Calculated properties

crystal & space group & observed & method & remark & formation energy [eV per atom] \\
\hline
LaN & P63/mmc & LaN (Fm-3m): formation enthalpy = -301.7 kJ/mol (298 K) & DFT-HSE06 & doubtful: it includes the strain energy of another functional's geometry & -1.16 \\
Zr2ZnGa5 & Cmmm & - & PET-MAD-S 1.6 (machine-learned potential) & - & -0.45 \\
RhPt2Zn4 & #139 & - & DFT-PBEsol & - & -0.43 \\
In2GaBSb2As2 & Pmm2 & - & PET-OMAD-S (machine-learned potential) & - & 0.09 \\
GeTe & #62 & GeTe (R3m): formation enthalpy = -32.64 kJ/mol (298 K) & r2SCAN+rVV10 & - & -0.02 \\
TaNbPt2S6Se2 & Cm & - & PET-OMAD-S (machine-learned potential) & doubtful: it includes the strain energy of another functional's geometry & -0.66 \\
RbZnP & P-6m2 & - & MACE-MPA-0+D3(BJ) (machine-learned potential) & - & -0.40 \\
InAu2Sb & #166 & - & DFT-PBEsol & - & -0.08 \\
WMoN2 & Amm2 & - & DFT-PBEsol & - & -0.41 \\
Ba2GeSiN4 & #82 & - & r2SCAN+D3(BJ) & - & -1.00 \\
Al3P2As & #21 & - & r2SCAN+SOC & - & -0.71 \\
In3PAs2 & #25 & - & DFT-r2SCAN & - & -0.38 \\
AlBiS2 & P2/c & - & DFT-r2SCAN & - & -0.89 \\
ScPtPdIn & F-43m & - & DFT-HSE06 & - & -1.10 \\
CaSn3O4 & #190 & - & r2SCAN+D3(BJ)-ATM & - & -1.80 \\
Cs2AlH5 & #123 & - & DFT-HSE06 & - & -0.27 \\